First-principles data

C₆H₁₆Al₂Cl₄N₂ (P1̄), ε_[010] = +1%, uniaxial by MACE-MPA-0+D3(BJ) (machine-learned potential) → cell volume per atom 12.4 Å³ per atom
TaMoCo₃Cu (R3m) by DFT-PBEsol → cell volume per atom 12.1 Å³ per atom
Hf₃VCo₄ (P4/mmm), under biaxial strain of +1% in the (001) plane by SevenNet-l3i5 (machine-learned potential) → cell volume per atom 14.9 Å³ per atom
Cs₃Au₂I (C2/m), ordered, space group Immm by DFT (r2SCAN) → cell volume per atom 52.2 Å³ per atom
Nb₈Ag (I4/mmm) by SevenNet-0 (machine-learned potential) → cell volume per atom 18.4 Å³ per atom
MoSe₂ (P6̄m2), at p = 1 GPa by r2SCAN+D3(BJ) → cell volume per atom 20.6 Å³ per atom
Fe₂CoNi (P4/mmm), under biaxial strain of -3% in the (110) plane by EAM (force field) (remark: doubtful: it relaxed to a cell whose proportions differ from the given one's by over 8%) → cell volume per atom 11.0 Å³ per atom
ordered Au₂Te₀.₅Se₂.₅ (I4/m) by DFT-PBEsol → cell volume per atom 20.7 Å³ per atom